1. pair of neutral He and Xe atoms in vacuum, lowest electronic state found, unrestricted calculation: scalar-relativistic r2SCAN (remark: spin-contaminated, so the true ground state's may differ) number of unpaired electrons (n$_α$ − n$_β$) at r = 0.1 Å 0.00, number of unpaired electrons (n$_α$ − n$_β$) at r = 0.2 Å 0.00, number of unpaired electrons (n$_α$ − n$_β$) at r = 0.4 Å 0.00, number of unpaired electrons (n$_α$ − n$_β$) at r = 0.45 Å 0.00, number of unpaired electrons (n$_α$ − n$_β$) at r = 0.5 Å 0.00
2. an isolated pair of neutral Cl and Bi atoms, lowest electronic state found, spin-unrestricted: scalar-relativistic r2SCAN number of unpaired electrons (n$_α$ − n$_β$) at r = 0.8 Å 2, number of unpaired electrons (n$_α$ − n$_β$) at r = 0.9 Å 2, number of unpaired electrons (n$_α$ − n$_β$) at r = 1 Å 2, number of unpaired electrons (n$_α$ − n$_β$) at r = 1.1 Å 2, number of unpaired electrons (n$_α$ − n$_β$) at r = 1.2 Å 2, number of unpaired electrons (n$_α$ − n$_β$) at r = 1.3 Å 2
3. pair of neutral P and Xe atoms in vacuum, lowest electronic state found, unrestricted calculation: scalar-relativistic r2SCAN number of unpaired electrons (n$_α$ − n$_β$) at r = 3.25 Å 3, number of unpaired electrons (n$_α$ − n$_β$) at r = 3.5 Å 3, number of unpaired electrons (n$_α$ − n$_β$) at r = 3.75 Å 3
4. pair of neutral Ag and Os atoms in vacuum, lowest electronic state found, unrestricted calculation: scalar-relativistic CCSD(T) (remark: unlike r2SCAN's) number of unpaired electrons (n$_α$ − n$_β$) at r = 1.8 Å 5